Calculated properties

[r²SCAN+rVV10] Pd13Cu3 [Amm2, No. 38], nickel-for-palladium substitution (Ni_Pd) (site 3 of 7), 1 of 26 replaced: mean density of states in a window of roughly ±0.4 eV centred on EF = 1.210 states/eV per atom, spin polarization P close to the Fermi level = -20.45 %, total spin magnetic moment of the cell = 6.064 μ_B, largest atomic spin magnetic moment = 1.161 μ_B
[HSE06 hybrid DFT] CoAl6Ge2 [P31m, No. 157], neutral germanium vacancy (V_Ge), 27 atoms per supercell: mean density of states in a window of roughly ±0.4 eV centred on EF = 0.257 states/eV per atom
[DFT (PBEsol)] SrNi2Ge [P6_3/mmc, No. 194], palladium-for-nickel substitution (Pd_Ni), 1 of 16 replaced: mean density of states in a window of roughly ±0.4 eV centred on EF = 0.606 states/eV per atom
[PBEsol+SOC] C15 TaCo2 [Fd-3m, No. 227]: mean density of states in a window of roughly ±0.4 eV centred on EF = 1.490 states/eV per atom, largest atomic spin magnetic moment = 0.366 μ_B, maximum on-site orbital magnetic moment (absolute value) = 0.042 μ_B
[MS1] Sc6Ru5Sn [C2/m, No. 12]: mean density of states in a window of roughly ±0.4 eV centred on EF = 0.411 states/eV per atom
[TASK] FeNbF6 [Fm-3m], neutral Nb vacancy, 32-atom cell: mean density of states in a window of roughly ±0.4 eV centred on EF = 0.289 states/eV per atom, spin polarization P close to the Fermi level = -100 %, total spin magnetic moment of the cell = 17 μ_B, largest atomic spin magnetic moment = 4.204 μ_B
[DFT (PBEsol)] CrRu3 [Imm2], neutral Ru-on-Cr antisite, 36-atom cell: mean density of states in a window of roughly ±0.4 eV centred on EF = 0.939 states/eV per atom
[AM05] NbAu2 [P6/mmm, No. 191], yttrium-for-niobium substitution (Y_Nb), 1 of 9 replaced: mean density of states in a window of roughly ±0.4 eV centred on EF = 0.341 states/eV per atom
[HSE06 hybrid DFT] Sr4SbTe3 [Pm-3m, No. 221], bismuth-for-antimony substitution (Bi_Sb), 1 of 4 replaced: mean density of states in a window of roughly ±0.4 eV centred on EF = 0.473 states/eV per atom
[HSE06 hybrid DFT] BaSrAl4Ge4 [Cmmm]: mean density of states in a window of roughly ±0.4 eV centred on EF = 0.165 states/eV per atom
[DFT-LDA] Zr6InAl [Pm-3], neutral Al-on-In antisite, 32-atom cell: mean density of states in a window of roughly ±0.4 eV centred on EF = 1.156 states/eV per atom
[DFT (PBEsol)] MnGa4 [R-3m, No. 166], copper-for-gallium substitution (Cu_Ga), 1 of 24 replaced: mean density of states in a window of roughly ±0.4 eV centred on EF = 0.362 states/eV per atom, total spin magnetic moment of the cell = 0.000 μ_B, largest atomic spin magnetic moment = 0.853 μ_B